Simulation summary

harmonic transition-state theory on optB88-vdW//rev-vdW-DF2 predicts that the reaction step from WF6* and AlH2* to WF5* and AlH2F* on the W(110) facet (remark: the same calculation in rev-vdW-DF2 missed its lab check on barriers; an adsorbed state has a lower form, perhaps behind a barrier; the path may rise further; only an estimate, as no saddle converged) has a log10 of the forward rate constant in s⁻¹ (200 °C, per site at unit coverages) of 1.2, a log10 of the forward rate constant in s⁻¹ (300 °C, per site at unit coverages) of 3.1 and a log10 of the forward rate constant in s⁻¹ (400 °C, per site at unit coverages) of 4.5. HISS gives an O dangling bond backed by one Si near the amorphous SiO2/monolayer MoS2 interface (1.6 Å into the amorphous SiO2 from interface 1, total charge 0, reaction: O-H + H′2 → O-H′ + HH′) (remark: one path at one site in one model; the same calculation in HSE06 missed its lab check) an energy of the initial state relative to the neutral passivated site alone and H2 in the gas of -0.05 eV, an energy of the transition state relative to the neutral passivated site alone and H2 in the gas of 2.26 eV and an energy of the final state relative to the neutral passivated site alone and H2 in the gas of -0.05 eV. PBEsol with a finer k-mesh on r2SCAN+rVV10 geometries predicts that a capacitor stack at 0 V (film: wurtzite ZnO (0001), both electrodes: N-terminated WN (0001)) (film thickness 8 cation planes, NiAs-structured WN strained in-plane to match the film, atomically sharp interfaces, single-domain state) (remark: the same calculation in r2SCAN+rVV10 missed its lab check; an electrode reconstructed; a band edge is near the Fermi level in r2SCAN+rVV10, so carriers may spill into the film; includes any change in the interface's bonding) has a change in the electron barrier on polarization switching (pointing away from the electrode minus toward it) of -0.27 eV. PBEsol on HSE06 geometries predicts that a complex of B incorporated on the Al sublattice and a N vacancy in wurtzite AlN (charge state 0, total spin 1/2, point group approx. Cs) has a net spin on all the Al atoms of 0.31 electrons, a net spin on all the B atoms of 0.46 electrons and a net spin on all the N atoms of 0.23 electrons. LAK on r2SCAN geometries gives α-Ga2O3 (R-3c) containing 1.3×10²¹ cm⁻³ substitutional Si on Ga sites (3.12% site fraction) (periodic dopants in charge state q = 0, undoped lattice parameters from r2SCAN, w/o SOC) (remark: the same calculation in HSE06 missed its lab check) an optical effective mass along c (undoped host with as many electrons in rigid bands) of 0.455 m_e and an optical effective mass perpendicular to c (undoped host with as many electrons in rigid bands) of 0.430 m_e. r2SCAN meta-GGA predicts that a complex of As on the Ga site and As on the Ga site in zincblende GaAs [F-43m, #216] (charge +2, atom: As with 4 As at 2.47 to 2.51 Å, part of the defect) has a Bader charge of As (ground state) of 0.10 e and a change in the Bader charge of As (from the perfect crystal) of 0.77 e. rev-vdW-DF2 predicts that TiCl4 adsorbed on Al-terminated Al3Ti(110) precovered with 5.7 C2H5 per nm² (1.4 nm² cell) has a work function change on adsorption of 0.41 eV and a highest harmonic wavenumber of the adsorbate of 484 cm-1. RPBE predicts that TaN [P-62m, #189] (ε phase, uniaxial tension along [0001], other stresses relaxed) has a true tensile stress (at 15% tensile strain) of 51.1 GPa and a true tensile stress (at 17.5% tensile strain) of 55.3 GPa. harmonic transition-state theory on r2SCAN+rVV10//rev-vdW-DF2 predicts that the reaction SiH3SiH2SiH2* → SiH3SiH2* + SiH2* on Mo/Si-terminated tetragonal MoSi2(110) (remark: the same calculation in rev-vdW-DF2 missed its lab check on barriers; an adsorbate has partly split) has a log10 of the backward rate constant in s⁻¹ (300 °C, per site at unit coverages) of 6.3. PBEsol on HSE06 geometries gives Ga on Zr's site in monoclinic ZrO2 [P21/c] (charge 0, spin 1/2, about C1 symmetry, nucleus: Zr with 7 O at 2.03 to 2.28 Å, 2.28 Å from the atom with the most spin) (remark: a lower, rearranged state exists; the sign means little, as η is near 1) a quadrupole coupling eQVzz/h of ⁹¹Zr of -20.9 MHz. PBEsol on HSE06 geometries gives Ta incorporated on the Al sublattice in sapphire (Al2O3) (charge -3, spin 1/2, about C1 symmetry, nucleus: Al with 3 O at 1.83 to 1.93 Å, 2.54 Å from the atom with the most spin) (remark: this charge is never the stable one; the isotropic part lacks core polarization) an isotropic ²⁷Al hyperfine coupling a of 6.40 MHz and an axial ²⁷Al hyperfine coupling b (A∥ = a + 2b) of 3.90 MHz. r2SCAN-D4//ωB97X-D3(BJ) gives the gas-phase reaction of IrF6 with (CH3)2NNH2 to form Ir(CH3N(CH3)NH)F5 by proton transfer and HF elimination (remark: the same calculation in ωB97M-V missed its lab check on activation energies; strong spin-orbit coupling is left out) an activation enthalpy at 298 K (from separated reactants, doublet path) of 32.2 kJ/mol. HISS gives P incorporated on the O sublattice in wurtzite ZnO (N↑ − N↓ equivalent to 1 μB at q = +6 and 0 μB at q = +5) (remark: it has rearranged away from the named sites; the same atoms are lower as another defect; an unsure charge correction) a mass-weighted displacement ΔQ between the charge states (+6/+5) of 7.76 amu^½ Å and a largest displacement of an atom between the charge states (+6/+5) of 0.57 Å. rev-vdW-DF2 predicts that a single C adatom on the bare W termination of WC(0001) (remark: not checked against measurements) has an adsorption energy from the free atom (negative if bound) of -7.400 eV. HISS gives a complex of vanadium incorporated on the Si sublattice and a Si vacancy in 4H-SiC (Si(h) and Si(k) sites, total magnetization 1 μ_B (q = 0) and 2 μ_B (q = -1)) (remark: the same atoms are lower as another defect; the spin is unsure; may be a broken-symmetry spin state; such values missed their lab check) an emission width at 0 K (electron capture at charge 0) of 0.34 eV and an emission width at 0 K (hole capture at charge -1) of 0.34 eV. transition-state theory on r2SCAN+rVV10 with PBEsol's prefactor gives an isolated Sn adatom at the B-type step (triangular microfacet) on Ti(0001) (remark: this method missed its lab check on barriers; the adatom is metastable, as it's lower once it enters or rearranges the surface; the prefactor is assumed, and may be tenfold off; only a scale, as the barrier is under 3 kT) a rate per path of descending the step by exchange (25 °C) of 1.7e+11 s⁻¹, a rate per path of descending the step by exchange (100 °C) of 2.7e+11 s⁻¹, a rate per path of descending the step by exchange (250 °C) of 4.8e+11 s⁻¹ and a rate per path of descending the step by exchange (400 °C) of 6.5e+11 s⁻¹. r2SCAN on HSE06 geometries gives Al on Ge's site next to a vacancy of O in alpha-quartz GeO2 [P3121] (charge 0, spin 1/2, about C1 symmetry, nucleus: O with 2 Ge at 1.74 to 1.78 Å, 1.78 Å from the atom with the most spin) (remark: the sign means little, as η is near 1) a quadrupole coupling eQVzz/h of ¹⁷O of -6.42 MHz. r2SCAN meta-GGA predicts that an O atom (neighbours In at 2.08 Å (which has 5 O), In at 2.09 Å (5 O), In at 2.24 Å (6 O); 2.63 Å from the defect) at an O vacancy (charge +2; the missing O was bonded to 2 In and 1 Ga; nearest metals Ga at 2.1 Å, In at 2.3 Å, In at 2.4 Å, In at 3.4 Å and In at 3.6 Å) in amorphous In-Ga oxide (In:Ga = 2:1) (remark: such values missed their lab check; a learned potential made the glass) has a quadrupole coupling C_Q of ¹⁷O of 5.07 MHz and a field-gradient asymmetry η of 0.68. HSE06//r2SCAN+rVV10 gives initially bare C-type (bixbyite) Y2O3(111) after 2-for-1 substitution of Br for O at 1.5 O sites per square nanometer (1.94 nm² surface cell) a shift of the vacuum level from the unmodified surface (against the potential deep in the slab) of 1.06 eV. r2SCAN+rVV10 gives the etch step (*O)3Si(OH) + HF(g) + H2O(g) → (*O)3SiF + H2O(g) + H2O(g) (HF replacing OH, with H2O as the proton's relay) on α-quartz SiO2(10-10) with 7.6 vicinal silanols per nm² (1.31 nm² cell) a change in the cell's outward dipole (after the step, with any gaseous product gone, from the surface before the step) of 0.00 e Å. r2SCAN with a full core hole predicts that an O atom (neighbours Zn at 1.86 Å (which has 4 O), In at 2.08 Å (6 O), In at 2.14 Å (4 O); 2.7 Å from the defect) at an O vacancy (charge 0; the missing O was bonded to 2 In, 1 Ga and 1 Zn; nearest metals In at 1.4 Å, Ga at 1.7 Å, In at 2.5 Å, Zn at 2.6 Å and In at 3.5 Å) in amorphous In-Ga-Zn oxide (In:Ga:Zn = 10:1:1) (1 eV broadening, energy scale calibrated to ZnO's measured peak) (remark: not checked against measurements; a learned potential made the glass) has a peak cross-section of the O K-edge absorption (1st of 3 peaks) of 0.93 Mb, a peak cross-section of the O K-edge absorption (2nd of 3 peaks) of 0.85 Mb and a peak cross-section of the O K-edge absorption (3rd of 3 peaks) of 0.62 Mb. HSE06 hybrid DFT predicts that a complex of S incorporated on the O sublattice and S incorporated on the O sublattice in monoclinic HfO2 [P21/c, #14] (charge +1, spin 1/2, on the O site with 3 Hf at a mean 2.08 Å and the O site with 3 Hf at a mean 2.08 Å, about C1 symmetry, nucleus: O with 3 Hf at 2.08 to 2.12 Å, 2.6 Å from the atom with the most spin) (remark: this charge is never the stable one) has a principal ¹⁷O hyperfine value (smallest in size) of -8.87 MHz, a principal ¹⁷O hyperfine value (middle in size) of -8.92 MHz, a principal ¹⁷O hyperfine value (largest in size) of -28.5 MHz and a core-polarization part of the isotropic ¹⁷O hyperfine coupling of 5.31 MHz. HSE06 hybrid DFT gives a complex of Cd incorporated on the Ga sublattice and the F interstitial in wurtzite GaN [P63mc, #186] (charge -1, spin 1/2, about C1 symmetry, nucleus: Cd with 4 N at 2.15 to 2.52 Å and 1 F at 2.37 Å, part of the defect, 2.52 Å from the atom with the most spin) a net spin on the atom (in its Voronoi cell) of 0.024 electrons, a net s spin on the atom (in its PAW sphere) of -0.008 electrons, a net p spin on the atom (in its PAW sphere) of 0.011 electrons, a net d spin on the atom (in its PAW sphere) of 0.018 electrons and a net f spin on the atom (in its PAW sphere) of 0.002 electrons. r2SCAN meta-GGA gives Re diffusion within the Σ5 symmetric tilt grain boundary with (210) boundary plane and [001] tilt axis in fcc Rh (remark: this method missed its lab check) a migration barrier of the pair of substitutional Re and a vacancy on Rh sites (along [001]) of 1.57 eV, a migration barrier of the pair of substitutional Re and a vacancy on Rh sites (along [1-20]) of 1.65 eV, a migration barrier of the Re interstitial or interstitialcy (along [001]) of 1.03 eV and a migration barrier of the Re interstitial or interstitialcy (along [1-20]) of 1.41 eV.